orthorhombic B$_{4}$PAsSb$_{2}$ in Pmm2, orthorhombic was studied in DFT-LDA (remark: doubtful: it includes the strain energy of another functional's geometry), where its E$_{form}$ equals 0.2 eV atom⁻¹.
Ru5Ni in P-6m2 (at 20 GPa) was studied in r2SCAN meta-GGA, where its change in cell volume equals -5.437 %.
Au3InSnBi in R3 was studied in PET-OMAD-S (machine-learned potential), where its E$_{form}$ equals -0.1 eV atom⁻¹.
Within B1WC, orthorhombic MgCuZn$_{2}$O$_{4}$ in Pmm2, orthorhombic is found to have a net magnetization of 0.1 μB/atom.